When CoZnO3 (R-3) (-0.5% uniaxial strain along [0001]) is calculated with DFT (PBEsol), the computed E$_g$ is 0.00 eV.
We ran B3LYP on Li$_{12}$Sc$_4$SO$_{11}$ (#38) and found that its computed E$_g$ is 1.41 eV.
We ran PBE0@PBE on Na$_4$SSe (#123) (-2% (001) biaxial strain) and found that its computed E$_g$ is 3.92 eV.
We ran DFT (PBEsol) on lanthanum lutetium oxide (LaLu$_3$O$_6$) (#156) and found that its computed E$_g$ is 3.83 eV.